1. transition state of the gas-phase ligand exchange Ir(acac)(cod) + SiH2Cl2 → Ir(cod)Cl + SiH2ClOC(CH3)(CHC(CH3)(O)), singlet path; acac: acetylacetonate, cod: 1,5-cyclooctadiene: ωB97X-D3(BJ) imag. freq. (abs. value) 112 cm-1, Σq_Hirshfeld (atoms of reactant 1) 0.22 e
2. transition state of the gas-phase reaction RuCp2 + SiH(NH2)3 → RuHCp + Si(NH2)3(cyclo[CHCHCHCHCH]), singlet path; second reactant: a molecular model of a hydride on nitride; surface modeled: silicon nitride: ωB97X-D3(BJ) (remark: another of the model's groups binds in the highest saddle, which may lie too low) imag. freq. (abs. value) 150 cm-1, r_Ru–Si (extra reactant–reactant bond) 2.40 Å, Mayer bond order of the additional Ru–Si bond between the two reactants 0.45, r_Ru–N (extra reactant–reactant bond) 2.17 Å, Mayer bond order of the additional Ru–N bond between the two reactants 0.42, Σq_Hirshfeld (atoms of reactant 1) -0.06 e
3. transition state of the gas-phase protolysis Ru(C2H5)Cp(CO)2 + HCl → Ru(C2H5)Cl(CO)2 + CpH, singlet pathway: ωB97X-V imag. freq. (abs. value) 121 cm-1, Σq_Hirshfeld (atoms of reactant 1) -0.05 e
4. transition state of the gas-phase reaction MoOCl4 + SiF(OH)(OSiH3)2 → MoO(OSiF(OSiH3)2)Cl3 + HCl, singlet path; second reactant: a molecular model of a silanol beside a fluoride; surface modeled: silica: ωB97X-D3(BJ) imag. freq. (abs. value) 889 cm-1, Σq_Hirshfeld (atoms of reactant 1) 0.10 e
5. transition state of the gas-phase ligand exchange IrCp(CO)2 + Al(CH3)3 → Ir(CH3)(CO)2 + Al(CH3)2Cp, singlet PES, step 1/2: ωB97X-D3(BJ) imag. freq. (abs. value) 170 cm-1, Σq_Hirshfeld (atoms of reactant 1) 0.21 e
6. the transition state of the gas-phase protolysis BCl3 + N2H4 → BCl2NHNH2 + HCl, singlet path: ωB97X-D3(BJ) imag. freq. (abs. value) 775 cm-1, Σq_Hirshfeld (atoms of reactant 1) -0.27 e
7. transition state of the gas-phase oxidative addition Mo(CH2CHCH2)Cp(CO) + NH3 → MoH(CH2CHCH2)(NH2)Cp(CO), singlet pathway: ωB97X-D3(BJ) imag. freq. (abs. value) 1122 cm-1, r_C–H (extra reactant–reactant bond) 1.71 Å, Mayer bond order of the additional C–H bond between the two reactants 0.20, Σq_Hirshfeld (atoms of reactant 1) 0.13 e
8. transition state of the gas-phase oxidative addition IrCp(CO) + H2O → IrHCp(OH)(CO), along the triplet reaction path: ωB97X-D3(BJ) imag. freq. (abs. value) 115 cm-1, Σq_Hirshfeld (atoms of reactant 1) 0.14 e, excess of spin-up over spin-down electrons on the first reactant's atoms 1.12
9. transition state of the gas-phase protolysis Pt(CH3)3Cp + HCl → Pt(CH3)2CpCl + CH4, singlet PES, step 1/2: ωB97X-D3(BJ) imag. freq. (abs. value) 379 cm-1, r_Pt–H (extra reactant–reactant bond) 1.90 Å, Mayer bond order of the additional Pt–H bond between the two reactants 0.16, Σq_Hirshfeld (atoms of reactant 1) 0.50 e
10. activated complex in the gas-phase abstraction reaction of TaI5 with atomic hydrogen that yields TaI4 and HI, doublet-state reaction: ωB97X-D3(BJ) imag. freq. (abs. value) 328 cm-1, Σq_Hirshfeld (atoms of reactant 1) 0.00 e, excess of spin-up over spin-down electrons on the first reactant's atoms 0.23
11. transition state of the gas-phase reaction CoCp(CO)2 + Si(OH)4 → Co(OSi(OH)3)(CO)2 + CpH, singlet path; second reactant: a molecular model of a silanol, in a model with no Si-H; surface modeled: silica: ωB97X-D3(BJ) imag. freq. (abs. value) 1143 cm-1, Σq_Hirshfeld (atoms of reactant 1) 0.13 e
12. [SiCl(CH3)3···Si(OH)(OSiH3)3]‡ transition state on the gas-phase pathway to Si(OH)(CH3)3 + SiCl(OSiH3)3, singlet path; second reactant: a molecular model of a lone silanol; surface modeled: silica: ωB97X-D3(BJ) imag. freq. (abs. value) 103 cm-1, Σq_Hirshfeld (atoms of reactant 1) -0.04 e
13. transition state for formation of Ga(SiH3)(CH3)2 and SiH3CH3 from Ga(CH3)3 and Si2H6 by homogeneous vapor-phase silylation, singlet pathway: ωB97X-D3(BJ) imag. freq. (abs. value) 310 cm-1, r_Ga–Si (extra reactant–reactant bond) 2.57 Å, Mayer bond order of the additional Ga–Si bond between the two reactants 0.34, Σq_Hirshfeld (atoms of reactant 1) 0.01 e
14. the transition state of the gas-phase protolysis Rh(CH2CHCHCH2)Cp + N2H4 → Rh(CH2CHCHCH2)(NH2NH) + CpH, singlet path: ωB97X-D3(BJ) imag. freq. (abs. value) 1375 cm-1, Σq_Hirshfeld (atoms of reactant 1) -0.11 e
15. transition state for the gas-phase addition reaction WOF4 + NH3 → W(NH2)(OH)F4, singlet pathway: ωB97X-V imag. freq. (abs. value) 972 cm-1, Σq_Hirshfeld (atoms of reactant 1) -0.06 e
16. the transition state of the gas-phase abstraction MoBr4 + H → MoBr3 + HBr, quartet path: ωB97X-D3(BJ) imag. freq. (abs. value) 952 cm-1, Σq_Hirshfeld (atoms of reactant 1) -0.03 e, excess of spin-up over spin-down electrons on the first reactant's atoms 2.35
17. transition state of the gas-phase oxidative addition Rh(C2H4)Cp + CH3CH2I → Rh(C2H4)(C2H5)CpI, singlet pathway: ωB97X-D3(BJ) imag. freq. (abs. value) 383 cm-1, Σq_Hirshfeld (atoms of reactant 1) -0.01 e
18. gas-phase ligand-exchange TS for WOCl4 + SiH(CH3)3 → WH(O)Cl3 + SiCl(CH3)3, singlet pathway: ωB97X-D3(BJ) imag. freq. (abs. value) 141 cm-1, r_W–Si (extra reactant–reactant bond) 3.22 Å, Mayer bond order of the additional W–Si bond between the two reactants 0.15, Σq_Hirshfeld (atoms of reactant 1) -0.13 e
19. the transition state of the gas-phase abstraction Ga(CH3)3 + OH → Ga(CH2)(CH3)2 + H2O, doublet path: ωB97X-D3(BJ) imag. freq. (abs. value) 1442 cm-1, r_Ga–O (extra reactant–reactant bond) 2.01 Å, Mayer bond order of the additional Ga–O bond between the two reactants 0.57, Σq_Hirshfeld (atoms of reactant 1) 0.16 e, excess of spin-up over spin-down electrons on the first reactant's atoms 0.95
20. transition state of the gas-phase oxidative addition Ir(Me-amd)(CO)2 + HCl → IrH(Me-amd)Cl(CO)2, singlet path; Me-amd: N,N'-dimethylacetamidinate: ωB97X-D3(BJ) imag. freq. (abs. value) 575 cm-1, Σq_Hirshfeld (atoms of reactant 1) 0.28 e
21. gas-phase ligand-exchange TS for AlH(CH3)2 + Si2H6 → AlH2(CH3) + CH3SiH2SiH3, singlet pathway: ωB97X-D3(BJ) imag. freq. (abs. value) 375 cm-1, r_Al–Si (extra reactant–reactant bond) 2.60 Å, Mayer bond order of the additional Al–Si bond between the two reactants 0.29, Σq_Hirshfeld (atoms of reactant 1) 0.05 e
22. SiCl(CH3)3 + HCOOH → SiCl(CH3)2(OCHO) + CH4 TS (protolysis, gas phase), singlet pathway: ωB97X-D3(BJ) imag. freq. (abs. value) 1143 cm-1, Σq_Hirshfeld (atoms of reactant 1) 0.04 e
23. transition state of the gas-phase reaction Hf(CH3O)(MeCp)2(CH3) + B(OH)(OSiH3)2 → Hf(OB(OSiH3)2)(CH3O)(MeCp)(CH3) + MeCpH, singlet path; second reactant: a molecular model of boron's hydroxyl; surface modeled: silica; MeCpH: 1-methylcyclopentadiene: ωB97X-D3(BJ) imag. freq. (abs. value) 1155 cm-1, Σq_Hirshfeld (atoms of reactant 1) 0.14 e
24. transition state for HCl + cyclo[CH2SiH2CH2SiH2] → CH3SiH2CH2SiH2Cl in the gas phase, singlet path; second reactant: a molecular model of a carbosilane ring of two Si; surface modeled: a low-k organosilicate: ωB97X-D3(BJ) imag. freq. (abs. value) 351 cm-1, r_H–Si (extra reactant–reactant bond) 1.85 Å, Mayer bond order of the additional H–Si bond between the two reactants 0.17, Σq_Hirshfeld (atoms of reactant 1) -0.30 e
25. transition state for the gas-phase addition reaction RuOF4 + H2O → Ru(OH)2F4, singlet pathway: ωB97X-D3(BJ) (remark: spin-contaminated) imag. freq. (abs. value) 1408 cm-1, Σq_Hirshfeld (atoms of reactant 1) -0.07 e, magnitude of the net spin population on the first reactant's atoms 0.06
26. transition state of the gas-phase abstraction Ni(dmap)2 + H → Ni(CH3N(CH3)CH2C(CH3)O)(dmap) + H2, doublet path; dmap: 1-dimethylamino-2-propoxide: ωB97X-D3(BJ) imag. freq. (abs. value) 414 cm-1, Σq_Hirshfeld (atoms of reactant 1) 0.03 e, excess of spin-up over spin-down electrons on the first reactant's atoms 0.27
27. the transition state of the gas-phase oxygen transfer MoI4 + N2O → MoOI4 + N2, singlet path: ωB97X-D3(BJ) (remark: spin-contaminated) imag. freq. (abs. value) 1657 cm-1, Σq_Hirshfeld (atoms of reactant 1) 0.03 e, magnitude of the net spin population on the first reactant's atoms 0.33
28. gas-phase ligand-exchange TS for MoF6 + SiH2Cl2 → MoHF5 + SiHCl2F, singlet pathway: ωB97X-D3(BJ) imag. freq. (abs. value) 143 cm-1, r_Mo–Si (extra reactant–reactant bond) 3.01 Å, Mayer bond order of the additional Mo–Si bond between the two reactants 0.22, Σq_Hirshfeld (atoms of reactant 1) -0.02 e
29. transition state for formation of CH3SiCl(CH3)SiH3 and CH4 from SiCl(CH3)3 and SiH4 by homogeneous vapor-phase silylation, singlet pathway: ωB97X-D3(BJ) imag. freq. (abs. value) 1348 cm-1, r_Si–H (extra reactant–reactant bond) 1.58 Å, Mayer bond order of the additional Si–H bond between the two reactants 0.36, Σq_Hirshfeld (atoms of reactant 1) -0.05 e
30. the transition state of the gas-phase oxidative addition Ru(C2H5)Cp(CO) + NH3 → RuH(C2H5)(NH2)Cp(CO), singlet path: ωB97X-D3(BJ) imag. freq. (abs. value) 914 cm-1, Σq_Hirshfeld (atoms of reactant 1) 0.14 e
31. gas-phase ligand-exchange TS for WCl6 + SiH2I2 → WCl5I + SiH2ClI, singlet pathway: ωB97X-D3(BJ) imag. freq. (abs. value) 74 cm-1, Σq_Hirshfeld (atoms of reactant 1) -0.04 e
32. gas-phase ligand-exchange TS for MoF6 + AlCl3 → MoClF5 + AlCl2F, singlet PES, step 1/2: ωB97X-V imag. freq. (abs. value) 80 cm-1, Σq_Hirshfeld (atoms of reactant 1) 0.26 e